- SrMg₃₀FeO₃₂ in P4/mmm, no. 123: r2SCAN+U bulk modulus 162 GPa
- Pd₂InF₈ in C2/m, no. 12: r2SCAN+rVV10 bulk modulus 56 GPa